First-principles data

- TlTh2Te6 [No. 71]: r²SCAN+rVV10 calculated band gap 0.00 eV
- ZnIn2I4 [No. 4]: DFT-HSE06 calculated band gap 2.97 eV
- KSnAs3O6 [No. 146]: G0W0 with spin-orbit coupling calculated band gap 5.89 eV
- Sr4H4I3Br [No. 156]: DD-r²SCANH with spin-orbit coupling calculated band gap 4.34 eV
- CsTlH [R-3m]: DFT-HSE06 calculated band gap 0.00 eV
- MgNiCu4H4 [No. 65]: DFT-r2SCAN calculated band gap 0.00 eV
- Ba2B3S6I [No. 155]: DFT-HSE06 calculated band gap 4.01 eV
- GaAlBr4 [Pnna]: DFT-HSE06 calculated band gap 4.74 eV
- rubidium hydrosulfide (RbHS) [No. 11]: DD-RSH-CAM with spin-orbit coupling calculated band gap 6.14 eV
- InAlCl6 [C2]: DFT-HSE06 calculated band gap 5.21 eV
- Th2TiIr3Al8 [No. 63]: DFT-r2SCAN calculated band gap 0.00 eV
- Rh3SnH [No. 221]: DFT-r2SCAN calculated band gap 0.00 eV
- Mg2CdMoO6 [No. 146]: BEEF-vdW calculated band gap 2.21 eV
- thallium tetracyanoborate (TlBC4N4) [No. 88]: DFT-HSE06 calculated band gap 6.20 eV
- barium bromate (Ba(BrO3)2) [No. 8]: DFT-HSE06 calculated band gap 5.33 eV
- CsMg2BiTe [No. 107]: DFT-HSE06 calculated band gap 1.92 eV